Calculated properties

Within r2SCAN, a Zn atom (neighbours O at 1.89, 1.95 and 1.99 Å; H at 1.75 Å; nearest metal Ga at 2.97 Å; 1.75 Å from the defect) at an O vacancy holding one H (charge +1; as H on metal; the missing O was bonded to 1 In and 2 Zn; nearest metals Zn at 2.0 Å, In at 2.1 Å, Zn at 2.3 Å, Ga at 2.8 Å and Ga at 3.0 Å) in amorphous InGaZnO4 (remark: such values missed their lab check; a learned potential made the glass) is found to have a ⁶⁷Zn quadrupolar coupling constant C_Q of 21.6 MHz and a quadrupole asymmetry parameter η of 0.54.